Relaxed structures from a DFT study of a free-standing (111) film of 2 cation layers cut from polar orthorhombic (Pca21) Hf0.5Zr0.5O2; polar axis c, Hf and Zr in alternate planes, with 4 H2O taken up on each face and 1 × (H⁺ taken off on the positive face and H⁺ added on the negative face) per 45 Å² cell

They can include metastable forms, forms that only their symmetry keeps from distorting, and reference structures, such as a clean host or a free molecule. Many lattices were held, and may come from another functional. Learned potentials proposed many of the starting structures, and made any amorphous part.

A film (16 H, 4 Hf, 24 O and 4 Zr atoms), relaxed in r2SCAN+rVV10:
48
Lattice="7.1419 0 0 3.5415 6.3552 0 0 0 24.2" pbc="T T F"
H 2.978 5.129 6.994
H 4.903 1.769 7.152
O 3.416 4.391 7.433
H 7.879 3.223 7.499
H 2.345 3.371 7.474
H 5.88 4.928 7.528
O 5.724 1.835 7.654
O 1.555 2.731 7.706
H 5.91 2.84 7.718
H 0.541 0.501 7.886
O 6.424 4.281 7.99
O 0.979 0.165 8.679
O 8.754 5.766 8.965
O 3.693 2.575 9.254
Zr 3.461 4.731 9.54
Hf 5.275 1.304 9.842
Zr 1.871 1.764 9.756
O 6.955 2.511 9.91
Hf 7.207 4.613 9.892
O 3.336 0.278 10.382
O 9.04 3.748 10.589
O 5.185 4.552 10.651
O 6.494 0.063 11.042
O 1.646 1.464 11.815
O 4.593 2.042 11.783
O 7.337 4.728 12.152
Zr 3.426 0.446 12.51
Hf 8.777 3.327 12.748
Zr 5.378 3.759 12.669
Hf 7.177 0.292 12.891
O 3.271 4.513 12.898
O 6.906 2.391 13.237
O 5.382 5.795 13.343
O 5.166 0.27 13.864
O 2.746 1.91 14.004
H 5.182 1.082 14.393
H 3.445 2.403 14.487
O 4.867 3.36 14.765
O 8.519 4.172 14.802
H 8.516 5.155 14.75
H 4.31 4.098 15.048
H 1.42 0.7 15.118
O 0.475 0.5 15.239
H 7.839 3.815 15.424
H 7.256 1.308 15.676
H 5.915 3.091 15.703
O 6.755 2.853 16.287
H 6.526 3.007 17.206
